crystal  space group  system  theory  remark  result
MgYCuP2 (magnesium yttrium copper phosphide)  P3m1  (11-20) facet, film 8.0 angstroms in thickness  DFT (r2SCAN)  -  ionization potential 3.93 eV
intermetallic In7Al  Fm-3m  Tl dopant on an In site (next to 12 In), on 1 of 28 sublattice sites  DFT (r2SCAN)  -  lattice constant a 9.322 Å; mean distance from the doped site to its 12 nearest neighbours 3.327 Å; change in volume per atom 0.669 %
Ti2BiSb  P21  -  HSE12s  -  theoretical band gap 0.00 eV
In6P2As3Sb  P3m1  neutral Sb-on-In antisite defect (site 3 of 6), relative to the pure elements, supercell of 36 atoms  DFT (r2SCAN)  doubtful  formation energy 0.37 eV